Computed values

LAK with a full core hole on r2SCAN geometries predicts that an O atom (neighbours In at 2.14 Å (which has 6 O), In at 2.18 Å (5 O), In at 2.18 Å (6 O), In at 2.21 Å (5 O)) in amorphous oxide with a metal composition of In:Ga:Zn = 3:1:1 (non-defective cell, melt-quench realization 1, spectrum broadened by 1 eV, photon energies calibrated using the experimental ZnO peak) (remark: not checked against measurements; a learned potential made the glass) has an oxygen K-edge photoabsorption cross section at peak 1 of 3 of 1.01 Mb, an O K-edge absorption cross section at the 2nd of 3 peaks of 0.70 Mb and a maximum cross-section of the 3rd of 3 peaks in the O K-edge absorption spectrum of 0.36 Mb.

LAK ΔSCF on r2SCAN geometries predicts that a Ga atom (with a share of the trapped electrons; neighbours O at 1.84 and 1.86 Å; nearest metal In at 2.76 Å; 2.09 Å from the defect) at an O vacancy holding one H (charge -1; as H on metal; the missing O was bonded to 1 In and 2 Ga; nearest metals Ga at 1.9 Å, Ga at 2.1 Å, In at 2.2 Å, In at 3.5 Å and Ga at 3.7 Å) in amorphous indium gallium oxide with an atomic In:Ga ratio of 1:1 (remark: not checked against measurements; a learned potential made the glass; metals trap two of the electrons, and in HSE06 such forms are almost never as stable as charge +1; without the cell's charged background, about 0.2 eV higher per unit of positive charge) has a Ga 2p XPS binding energy shift vs. the mean over Ga atoms in the defect-free film of -0.43 eV.

r2SCAN+rVV10 predicts that Mo_5 on F-terminated TiN(111), F filling every site of the next N layer (most stable cluster geometry obtained, surface reaction not included) (remark: this method missed its lab check; a larger cell may hold a lower, longer shape; rests on an intact structure that is metastable against reacting with the surface; an idealized termination) has a detachment energy of one atom to an isolated adatom of 3.60 eV.

r²SCAN gives the Y adatom on Al/Y-terminated D019 Al3Y(0001) (unreconstructed) (remark: this method missed its lab check on pure metals' adatoms; may include the magnetism of the slab's underside; uses lower magnetic states in which it wasn't relaxed; this ideal face wouldn't be stable in equilibrium) a migration barrier of 2.05 eV, a diffusion activation energy Q = E_f + Em, stoichiometric crystal at 300 °C of 2.43 eV and a migration barrier counted from the lowest metastable state on its path of 0.94 eV.